- La2Ag2Ti3O10 in I4/mmm: r²SCAN (remark: has imaginary modes) largest imaginary phonon frequency -197 1/cm, max. phonon frequency 881 1/cm
- orthorhombic Sc2S3 in Fddd, No. 70, temperature: 600 K: r²SCAN cubic anharmonic force as a percentage of the harmonic force at classical thermal displacements 24, percentage contribution of four-phonon processes to the scattering of heat-carrying phonons 7, coherence contribution to lattice thermal conductivity in percent 17
- rhombohedral Y3InO6 in R-3, No. 148: r²SCAN temperature coefficient of the valence band edge at 300 K (fixed lattice) 0.29 meV/K, ZPR_v at fixed lattice constants 284 meV, phonon-induced shift of the valence band top at T = 300 K in a fixed cell 328 meV
- monoclinic MgTi2O2(PO4)2 in P21/c, No. 14: r²SCAN specific heat capacity at constant volume cV (T = 298 K) 0.714 J/g·K
- KCa(CO3)F in P-6m2: r²SCAN K-projected mean phonon frequency 134 1/cm, Ca-projected mean phonon frequency 213 1/cm, C-projected mean phonon frequency 1017 1/cm, O-projected mean phonon frequency 481 1/cm, F-projected mean phonon frequency 211 1/cm
- monoclinic Li5AlS4 in P21/m, No. 11: r²SCAN 1D u_rms(Li) at 0 K 0.100 angstrom, 1D u_rms(Al) at 0 K 0.052 angstrom, 1D u_rms(S) at 0 K 0.056 angstrom
- orthorhombic Li4GeO4 in Cmcm, No. 63: r²SCAN 1D u_rms(Li) at 0 K 0.079 angstrom, 1D u_rms(Ge) at 0 K 0.035 angstrom, 1D u_rms(O) at 0 K 0.056 angstrom
- Sr3In2O5F2 in I4/mmm: HSE06 high-frequency dielectric constant ε∞ 3.15, index of refraction (n) 1.78, Δn 0.079, sub-bandgap reflectance 0.078, electronic part of the polarisability (αel) 18.5 Å³ per formula unit
- orthorhombic CuVO4 in Imma, No. 74: r²SCAN+SOC (remark: The undoped crystal's own electrons and holes change the coefficient by 10 μV/K or more up to 10¹⁹ per cm³ at 600 K and up to 10²⁰ at 900 K, and the second set's often at heavier doping and lower temperature too. Those values hang on the gap, and on giving electrons and holes the same relaxation time. r2SCAN usually makes a gap too narrow. HSE06 gives these bands a gap of 1.88 eV) thermopower S (undoped, c direction, 300 K) 338 μV/K, thermopower S (undoped, c direction, 600 K) 154 μV/K, thermopower S (undoped, c direction, 900 K) 198 μV/K
- monoclinic Ag2MnSb2S6 in C2/m, No. 12: r²SCAN averaged Ag self-IFC 42 N/m, averaged Mn self-IFC 68 N/m, averaged Sb self-IFC 121 N/m, averaged S self-IFC 74 N/m
- perovskite ZnGeO3 in Pnma, No. 62, temperature: 300 K: r²SCAN cutoff frequency for 50% of the phonon heat transport in 100 nm grains 102 1/cm, cutoff frequency for 90% of the phonon heat transport in 100 nm grains 319 1/cm
- orthorhombic BaMnO2Br in Cmcm, No. 63, temperature: 300 K: r²SCAN+U frequency ω at which the normalized cumulative κL reaches 50% 79 1/cm, frequency ω at which the normalized cumulative κL reaches 90% 322 1/cm